DFT results

formula; symmetry; case; functional; remark; highest optical phonon frequency at Γ [cm^-1]
ZrN (zirconium mononitride); Fm-3m, #225; on the lattice of TiN; PBEsol; without LO-TO splitting; 728
ordered Ga0.5In0.5As; P3m1, #156; -; LDA; without LO-TO splitting; 259